Simulation summary

polar orthorhombic hafnia (space group Pca2₁), Al_Hf–Al_Hf complex, charge -1, spin 1/2, about C1 symmetry, nucleus: Hf with 7 O at 2.05 to 2.33 Å, 3.48 Å from the atom with the most spin
functional: hybrid DFT (HSE06)
remark: this charge is never the stable one; the electron may be partly the host's own; the isotropic part lacks core polarization
smallest-magnitude principal value of the ¹⁷⁷Hf hyperfine tensor: -4.68 MHz
principal component of A(¹⁷⁷Hf) with the second-largest magnitude: -5.38 MHz
hafnium-177 hyperfine interaction tensor eigenvalue farthest from zero: -5.51 MHz